Cu9O2 (space group Immm, no. 71) by DFT (r2SCAN) => net magnetic moment μ 0.00 μB/atom
CsCaAlTe3 (space group Cmcm, no. 63) by r2SCAN+rVV10 => net magnetic moment μ 0.00 μB/atom